Computed values

formula & system & functional & remark & result \\
\hline
clean (001) surface of C54-TiSi2 & reaction MoCl5 → MoCl4* + Cl* at a full inhibitor layer of acetic acid (bound by AcOH → C2H3O2* + H*; 3.2 per nm²), 1.57 nm² cell & r2SCAN+rVV10 & an unconfirmed saddle; the slab has a lower form & reacting Mo-Cl distance at the transition state 2.96 Å; reacting Mo-Si distance at the transition state 2.85 Å; reacting Cl-Ti distance at the transition state 2.57 Å \\
InGaZnO4 in the amorphous state & O atom (of a hydroxyl; neighbours Ga at 1.89 Å (which has 4 O), Zn at 2.03 Å (4 O); H at 0.984 Å; 0.98 Å from the defect) at interstitial H (charge +1; as a hydroxyl; nearest metals Ga at 2.3 Å, Ga at 2.4 Å, Zn at 2.6 Å, Zn at 2.6 Å and Ga at 2.9 Å) & LAK on r2SCAN geometries & such values missed their lab check; a learned potential made the glass & quadrupole coupling C_Q of ¹⁷O 7.34 MHz; field-gradient asymmetry η 0.48 \\
clean m-HfO2(-111) & surface Hf atom (bonded to 6 O, and to C of the adsorbate; 0.8 Å below the adsorbate-free surface's top heavy atom) beside intact adsorbed AlEt3, coverage 0.76 per nm² & r2SCAN on r2SCAN+rVV10 geometries & - & Bader charge of Hf (ground state) 2.63 e; Bader charge of Hf (with the core hole, counting its charge) 2.73 e \\
amorphous SiO2 with 4.1 OH/nm² & band of the Si-O stretch of OH bonded to Si (mixed with the motion of the slab's own bonds; bend of OH bonded to Si; the higher in wavenumber of 2 such; 2 modes per cell) at the reacting site before the step O-H* + O-SiMe2(NMe2)* → (O)2SiMe2* + HNMe2 (earlier: SiMe2(NMe2)2 binds at O-H and loses NMe2 as HNMe2), 1.5 nm² cell & r2SCAN+rVV10 & such values missed their lab check in r2SCAN+rVV10; one small patch, and a learned potential made the glass & harmonic wavenumber (intensity-weighted mean) 994 cm-1; harmonic wavenumber with D in place of H 1000 cm-1 \\
bare Mo(110) slab & F atom (bonded to Hf, and to Mo of the surface; one of 3 alike) of intact adsorbed HfF4, coverage 0.89 per nm² & PBEsol ΔSCF on r2SCAN+rVV10 geometries & not checked against measurements & core-level F 1s binding-energy shift (relative to F bonded to Hf in gaseous HfF4, after adding the adsorbate-free surface's work function) -3.08 eV \\
the gas-phase dissociative ionization e⁻ + GeMe2Et → GeMe2 + C2H5⁺ + 2 e⁻ & - & ωB97M-V//ωB97X-D3(BJ) & not checked against measurements; a structure keeps a stray imaginary mode & thermochemical threshold energy at 0 K 9.83 eV \\
Ba-doped monoclinic ZrO2 (P21/c) with Ba on 6.25% of cation sites and charge-compensating vacancies on 3.12% of O sites & stress-free, one quasi-random Zr30Ba2O62 cell & DFT (r2SCAN) & - & mean static permittivity (at fixed strain) 20.9; lowest principal static permittivity (at fixed strain) 17.4; middle principal static permittivity (at fixed strain) 22.7; highest principal static permittivity (at fixed strain) 22.7 \\
dissociation of adsorbed RuF into adsorbed Ru and F on Ru(0001) with 23.6 preadsorbed B atoms per nm² & 1.02 nm² cell & optB88-vdW//rev-vdW-DF2 & the same calculation in rev-vdW-DF2 missed its lab check on clean surfaces' barriers; the layer has a lower arrangement that the search missed; the search may have missed a lower arrangement of the layer; only an estimate, as no saddle converged; the top lies below the separated reactants or products & activation barrier from the adsorbed reactant -0.02 eV; energy of the transition state less that on the clean surface, both relative to the gas -2.08 eV \\